{"compound": "Rh growth on Rh(111) by thermal ALD, half-cycle A: Rh(CH₂CHCH₂)(CO)₂, half-cycle B: CH₃CH(CH₃)OH", "system": "doses: 10 Pa for 2 s then 100 Pa for 10 s, with 5 s purges", "method": "a mean-field microkinetic model on rev-vdW-DF2 (worse than guessing on published processes)", "remark": "this model missed its lab check; the model has no sink for the precursor's carbon, so any that stays limits growth; by-products leave only because the model's crowding weakens their binding; unlimited, CVD-like growth from an endless supply of gas, with solid C favoured", "net areal density of Rh atoms added per cycle at 300 °C [atoms/nm²]": 13, "net areal density of Rh atoms added per cycle at 400 °C [atoms/nm²]": 300}